DFT results

At the r2SCAN+rVV10 level, clinocervantite (SbO₂) shows a modulus of elasticity in shear of 78 GPa and a Young's modulus of elasticity of 188 GPa.

At the r2SCAN+rVV10 level, cubic PtBi₂ shows a modulus of elasticity in shear of 36 GPa and a Young's modulus of elasticity of 97 GPa.

According to r²SCAN, Al2Ge2O7 (Fdd2) has a modulus of elasticity in shear of 69 GPa and a Young's modulus of elasticity of 179 GPa.

According to r²SCAN, BeInAl2AsSe4 (P1) has a modulus of elasticity in shear of 28 GPa and a Young's modulus of elasticity of 71 GPa.

At the r²SCAN level, Cs3ErAs2 (Pccm) shows a modulus of elasticity in shear of 7 GPa and a Young's modulus of elasticity of 18 GPa.

At the r²SCAN level, Na4Li5Mg6GaSb8O32 (I-4) shows a modulus of elasticity in shear of 61 GPa and a Young's modulus of elasticity of 154 GPa.

At the r2SCAN+rVV10 level, Ca2LaNi5 (P-3m1) shows a modulus of elasticity in shear of 26 GPa and a Young's modulus of elasticity of 66 GPa.

At the r²SCAN level, LaV3O9 (C2221) shows a modulus of elasticity in shear of 19 GPa and a Young's modulus of elasticity of 50 GPa.

At the r2SCAN+rVV10 level, rhombohedral BaSb₂(PO₄)₄ (R3̄) shows a modulus of elasticity in shear of 49 GPa and a Young's modulus of elasticity of 113 GPa.

At the r2SCAN+rVV10 level, InHf3S6 (C2/m) shows a modulus of elasticity in shear of 25 GPa and a Young's modulus of elasticity of 59 GPa.

According to r²SCAN, orthorhombic CrGaB (Cmcm) has a modulus of elasticity in shear of 116 GPa and a Young's modulus of elasticity of 285 GPa.

According to r²SCAN, rhombohedral Zr₂VRe₃ (R3̄m) has a modulus of elasticity in shear of 72 GPa and a Young's modulus of elasticity of 195 GPa.

According to r²SCAN, hexagonal RbHf₅N₆ (P6₃/mmc) has a modulus of elasticity in shear of 105 GPa and a Young's modulus of elasticity of 266 GPa.

According to r2SCAN+D4, Nb3Te2Br4 (C2/m) has a modulus of elasticity in shear of 17 GPa and a Young's modulus of elasticity of 42 GPa.

At the r²SCAN level, cubic Zr₃Al (Pm3̄n) shows a modulus of elasticity in shear of 54 GPa and a Young's modulus of elasticity of 137 GPa. As measured, Zr3Al (L1_2, Pm-3m) has a Young's modulus of 135 GPa.

According to r2SCAN+U, orthorhombic KMnO₄ (Pnma) has a modulus of elasticity in shear of 7 GPa and a Young's modulus of elasticity of 19 GPa.

At the r2SCAN+rVV10 level, orthorhombic AuTlSb (Pna2₁) shows a modulus of elasticity in shear of 18 GPa and a Young's modulus of elasticity of 50 GPa.

According to r²SCAN, tetragonal NbZnGaAl (I4̄m2) has a modulus of elasticity in shear of 83 GPa and a Young's modulus of elasticity of 206 GPa.

According to r²SCAN, rhombohedral RhIr₆ (R3̄) has a modulus of elasticity in shear of 230 GPa and a Young's modulus of elasticity of 571 GPa.

According to r²SCAN, orthorhombic NaSrHO (Amm2) has a modulus of elasticity in shear of 36 GPa and a Young's modulus of elasticity of 88 GPa.

At the r²SCAN level, tetragonal NaTa₇Nb₂C₉ (P4/mmm) shows a modulus of elasticity in shear of 127 GPa and a Young's modulus of elasticity of 316 GPa.

According to r2SCAN+rVV10, tetragonal Ta₈As₃Se (P4mm) has a modulus of elasticity in shear of 85 GPa and a Young's modulus of elasticity of 202 GPa.

At the r²SCAN level, orthorhombic TiV₂Tc₂Co (Pmma) shows a modulus of elasticity in shear of 108 GPa and a Young's modulus of elasticity of 280 GPa.

According to r²SCAN, Sc3AsS3 (I4132) has a modulus of elasticity in shear of 46 GPa and a Young's modulus of elasticity of 113 GPa.

According to LDA, orthorhombic LaNiSi₂ (Cmcm) has a modulus of elasticity in shear of 75 GPa and a Young's modulus of elasticity of 188 GPa.

According to r²SCAN, Na2Zr6O6N3 (P-31m) has a modulus of elasticity in shear of 72 GPa and a Young's modulus of elasticity of 180 GPa.

According to r²SCAN, Y4ON3 (P4/mmm) has a modulus of elasticity in shear of 122 GPa and a Young's modulus of elasticity of 295 GPa.

At the r²SCAN level, monoclinic RbAgMgSnO₄ (P2₁/c) shows a modulus of elasticity in shear of 43 GPa and a Young's modulus of elasticity of 114 GPa.

At the r2SCAN+U level, monoclinic Rb₂CoWTe₂O₁₂ (C2/m) shows a modulus of elasticity in shear of 91 GPa and a Young's modulus of elasticity of 220 GPa.

At the r²SCAN level, orthorhombic HfTa₃Si₂ (Cmmm) shows a modulus of elasticity in shear of 127 GPa and a Young's modulus of elasticity of 316 GPa.

According to r²SCAN, tetragonal Ba₃TiO₅ (P4/ncc) has a modulus of elasticity in shear of 36 GPa and a Young's modulus of elasticity of 89 GPa.

At the r2SCAN+U level, ilmenite-type NiMnO₃ (R3̄) shows a modulus of elasticity in shear of 109 GPa and a Young's modulus of elasticity of 277 GPa.